Computed values

Formula; Symmetry; Case; Theory; Remark; ΔE_sub [eV]
Ca3VCAs2; P-6m2, hexagonal; Ta-on-vanadium substitution, substituted fraction x = 1/4; DFT-PBEsol; -; -0.38
InAlO3; R32; Pb substituting for In, 1 in 8; DFT-PBEsol; -; 2.76
tetragonal zirconium dioxide; -; Y-on-Zr substitution, substituted fraction x = 1/8; DFT-PBE; -; 2.09
InGaP2; P3m1; Pb substituting for In (site 3 of 3), 1 in 9; DFT (LDA); doubtful: it includes the strain energy of another functional's geometry; 1.52
gallium scandium oxide GaSc3O6; R-3, rhombohedral; Zr-on-Sc substitution (site 1 of 2), substituted fraction x = 1/12; DFT-r2SCAN; -; 2.16
sodium lithium chromium fluoride NaLiCr2F8; Immm, orthorhombic; Pb-on-Cr substitution, substituted fraction x = 1/6; DFT-r2SCAN; doubtful: it includes the strain energy of another functional's geometry; 4.08
Si4GeC3; P-43m, cubic; N-on-Ge substitution, substituted fraction x = 1/4; DFT-r2SCAN; doubtful: it includes the strain energy of another functional's geometry; -4.82
TaWSe4; -; V substituting for Ta in a sheet, 1 in 6; MACE-MPA-0 (machine-learned potential); -; 0.50
tungsten niobium oxide WNbO4; P-6m2, hexagonal; Sb-on-Nb substitution, substituted fraction x = 1/4; PBE+D3(BJ); doubtful; 6.30
Mo2SSe3; P-6m2, hexagonal; Bi-on-Mo substitution (site 1 of 3), substituted fraction x = 1/12; r2SCAN+rVV10; doubtful: it includes the strain energy of another functional's geometry; 4.98
C15 HfZn2; -; Mn-on-Hf substitution, substituted fraction x = 1/8; PET-OMat-S (machine-learned potential); -; 0.85
Ti2Sn2S7Se; P3m1, trigonal; Al-on-Sn substitution (site 2 of 2), substituted fraction x = 1/6; MACE-MPA-0+D3(BJ) (machine-learned potential); -; -1.07